First-principles data

crystal, space group, method, bulk modulus [GPa]
TiFeRhAl, #131, r2SCAN, 191